DFT results

HSE06 gives PdAg2O2 (Immm) a computed direct band gap of 2.261 eV.
r2SCAN gives CoSc2SiGe (C2/m) a shortest interatomic distance of 2.252 angstrom.
r2SCAN predicts that Cd4S3Se (Pmn21) has an a-axis lattice constant of 8.413 angstrom, a b-axis lattice constant of 7.286 angstrom and a lattice constant c of 6.843 angstrom.
PBEsol predicts that Bi2KRbO4 (C2) has a lowest zone-centre optic mode frequency (negative when imaginary) of 59.41 cm-1.
PBEsol predicts that Ni4AuZr (F-43m) has a heat of formation of -0.5 eV per atom.
r2SCAN+rVV10 predicts that a (11-20)-oriented Al4NiPtRu2 surface (R-3m) (8.4 Å film) has a computed energy gap of 0.0 eV.
HSE06 predicts that a (110)-oriented Zn2AuPt3 surface (P4/mmm) (4.0 Å film) (remark: doubtful: it includes the strain energy of another functional's geometry) has a specific surface energy of 1.6 J m-2.
PBEsol predicts that Pd2InSb (P21/c) has a shortest interatomic distance of 2.643 angstrom.
PET-OMat-S (machine-learned potential) predicts that Ga4Ag2As2SeS3 (C2) has a Hill shear modulus of 25.03 GPa, an isotropic Young's modulus in the Voigt–Reuss–Hill (VRH) scheme of 65.45 GPa, a highest Γ-point phonon frequency of the simulation cell of 308.0 cm-1, a ΔE_mix vs. I-4m2 AgGa2AsSe2 and I-4m2 AgGa2AsS2 of -0.170 meV/atom, a νH of 0.307 and an isotropic aggregate VP of 4.309 km s⁻¹.
PBEsol predicts that Sr4Mg4GaSn3 (Pm) has a N(E) within ~0.4 eV of EF of 0.342 states/eV per atom and a ΔE_mix vs. Pnma SrMgSn and Pnma SrMgGa of 2.865 meV/atom.
BEEF-vdW gives HgZn2Mg3Sr3Ba3N3 (Pmmm) a computed energy gap of 0.0 eV.
HSE06 gives the (001) face of CrB4 (chromium tetraboride) (Pnnm) (4.2 Å film) a total magnetic moment per atom of 0.4 μ_B/atom.
r2SCAN gives a Cu-for-Pt substitution (site 1 of 4) in Pt7Rh4Ru (P-3m1) (14.3% Cu) a N(E) within ~0.4 eV of EF of 1.398 states/eV per atom.
r2SCAN+rVV10 gives a Cu-for-Ti substitution in L12 titanium trialuminide (1 in 8) a ΔE_sub of 1.8 eV.
r2SCAN gives a Sb-for-Te substitution (site 3 of 6) in Cd3BeMg2Te6 (P3m1) (16.7% Sb) a computed occupied-unoccupied gap of 0.000 eV.
HSE06 gives a (11-20)-oriented MnSc2MgO6 surface (R-3) (7.9 Å film) a specific surface energy of 1.3 J m-2.
r2SCAN+rVV10 gives a (100)-oriented SnNi3 surface (I4/mmm) (3.8 Å film) a specific surface energy of 2.0 J m-2.
LDA gives Cr4Mo2NbZrC4 (I4mm) (remark: doubtful: it includes the strain energy of another functional's geometry) a ΔE_mix vs. P4mm NbMoCr2C2 and P4mm ZrMoCr2C2 of -1.219 meV/atom.
PET-OMat-S (machine-learned potential) gives AlIn3N2AsP (P1) a volume of 22 Å3/atom.
r2SCAN+rVV10 predicts that an ultrathin sheet of HfNAt (Pmmn) (1 layer) (remark: doubtful: it includes the strain energy of another functional's geometry) has a heat of formation of -1.7 eV per atom.
r2SCAN gives PtRh3 (I4/mmm) a N(E) within ~0.4 eV of EF of 1.458 states/eV per atom.
rev-vdW-DF2 gives Bi2AlGa (R3m) (remark: doubtful: it includes the strain energy of another functional's geometry) a heat of formation of 0.0 eV per atom.
PBEsol predicts that Au substituting for Mn in MnAl6 (Cmcm) (1 in 4) has a N(E) within ~0.4 eV of EF of 0.344 states/eV per atom.
HSE06 gives a neutral Hf vacancy defect (next to 4 Ge) in Hf3Ge (P1) (32-atom cell) a N(E) within ~0.4 eV of EF of 0.656 states/eV per atom.
SevenNet-l3i5 (machine-learned potential) gives a (100)-oriented InAg2Au6 surface (C2/m) (8.7 Å film) a specific surface energy of 0.8 J m-2.
r2SCAN gives Ni substituting for Rh in Mg5RhAg (P4/mmm) (1 in 4) a N(E) within ~0.4 eV of EF of 0.405 states/eV per atom.
HSEsol predicts that Al3Cu2Sr4 (C2/m) has a N(E) within ~0.2 eV of EF of 0.514 states/eV per atom.
r2SCAN predicts that a neutral Ti vacancy defect in TiZr2S6 (P-3m1) (36-atom cell, from the pure elements) (remark: doubtful: it includes the strain energy of another functional's geometry) has an energy of formation of 8.1 eV.
HSE06+D3(BJ) gives a Cl-for-S substitution in Sn3HfS2Se6 (P2/m) (1 in 4) a computed occupied-unoccupied gap of 0.000 eV.
r2SCAN+D3(BJ)-ATM gives the (010) surface of Ba2IrPdIn4 (Amm2) (9.0 Å film) a N(E) within ~0.2 eV of EF of 0.494 states/eV per atom.
r2SCAN gives Au substituting for Al in AgAlTe2 (I-42d) (1 in 10) an a-axis lattice constant of 6.362 angstrom, a lattice constant c of 12.14 angstrom, a mean distance between the dopant and its 4 nearest neighbours of 2.703 angstrom and a lattice volume change on a per-atom basis of -0.029 %.
LDA gives Cr3Pt2Au3 (Cmmm) (remark: not the ground state; doubtful: it includes the strain energy of another functional's geometry) a heat of formation of 0.3 eV per atom.